Computed values

SrCuInS3 in Cmcm / MACE-MPA-0 (machine-learned potential) / formation energy per atom -0.97 eV per atom
BaCu2BP in I4mm / GGA-PBEsol / resistivity ρ at 300 K 38.6 μΩ·cm
WZn2Ga in P4/mmm / GGA-PBEsol / minimum optical phonon frequency ω<sub>min</sub> at the Γ point (imaginary modes negative) 128.3 cm⁻¹
GaB<sub>2</sub>N<sub>2</sub>P in P3m1, no. 156 / LDA / calculated energy band gap 0.00 eV
LaEr<sub>2</sub>In in P4/mmm, no. 123 / GGA-PBEsol (remark: doubtful: the run may have ended in a false, metastable or unconverged electronic or spin state) / formation energy per atom -0.26 eV per atom
MgGa<sub>4</sub>O<sub>7</sub> in C2/c, no. 15, at 1.5 GPa / WC / calculated energy band gap 2.69 eV
PdAuZn in I4mm, no. 107, +0.75% biaxial strain in the (001) plane / r²SCAN / DOS near E<sub>F</sub> (about ±0.2 eV) 0.299 states/eV per atom / avg. Fermi velocity v<sub>F</sub> 8.807 10⁵ m/s / energy relative to the unstrained structure 0.143 meV per atom / average in-plane normal stress (+ tensile, − compressive) -0.247 GPa
Hf<sub>2</sub>NbN in Cmmm, no. 65 / OFR2 / volume per atom 16.1 A^3/atom
MnSn<sub>4</sub> in Im-3m, no. 229 / PBEsol+DMFT / maximum long-time d-shell magnetic moment in the paramagnetic phase 2.915 μB / largest equal-time local magnetic moment of any d shell 3.189 μB
cubic barium zirconate / G0W0+BSE / real part of the complex refractive index at 589 nm with excitonic effects 2.239
antiperovskite Ca3SnO in Pm-3m, +1.5% biaxial strain in the (111) plane / CHGNet 0.3.0 (machine-learned potential) (remark: without LO-TO splitting) / highest phonon wavenumber at q = 0 (without LO–TO splitting) 168 cm⁻¹
CdZn<sub>3</sub>O<sub>4</sub> in P-4m2, no. 115 / GGA-PBEsol / minimum optical phonon frequency ω<sub>min</sub> at the Γ point (imaginary modes negative) 62.26 cm⁻¹